| crystal | symmetry | functional | E_form [eV atom⁻¹] |
|---|---|---|---|
| ScNi4Ga8 | I4/mmm | DFT-PBE | -0.40 |